RPBE gives GB diffusion of Ge in fcc Cu, Σ9 (221)[1-10] symmetric tilt boundary (remark: the same calculation in r2SCAN missed its lab check) a vacancy-mediated migration barrier of substitutional Ge on Cu sites along [1-10], as an Ge–vacancy pair of 0.38 eV, a vacancy-mediated migration barrier of substitutional Ge on Cu sites along [11-4], as an Ge–vacancy pair of 0.44 eV, an E_m of the Ge interstitial/interstitialcy along [1-10] of 0.34 eV and an E_m of the Ge interstitial/interstitialcy along [11-4] of 0.44 eV.